Co1 H1 K2 O5 V1 in P2₁, element: V / r2SCAN+U / field gradient Vzz at V -0.84 10²¹ V/m² / asymmetry η of the gradient at V 0.46 / quadrupole coupling of ⁵¹V 1.06 MHz / frequency of ⁵¹V's highest NQR line 0.22 MHz